First-principles data

HfTiN2 in P4/mmm, #123 / GGA-PBEsol / a 3.097 Å / cell parameter along the c axis 4.363 Å